Computed values

HSE06 gives N on Si's site with added H near the interface of nitrided SiO2 on 4H-SiC(11-20) (2.3 Å into the 4H-SiC from interface 1) (remark: one site in one model; includes a wider rearrangement of the stack; the passivant doesn't stay bonded at the defect; its depth differs with its charge; not checked against measurements) a binding energy (positive if bound) relative to interstitial H 6.8 Å into the 4H-SiC (Fermi level at the VBM of 4H-SiC) of 1.74 eV.